Task: estimate the HSE06+D3(BJ) result for ordered TaMoS3.5Te0.5 [P3m1] (-1% uniaxial strain along [1-100]).
Answer: theoretical energy band gap 0.0 eV

Q: What does evGW0@r2SCAN give for SO2 (sulfur dioxide) [Aea2] (-1% uniaxial strain along [010])?
A: The theoretical energy band gap is 7.5 eV.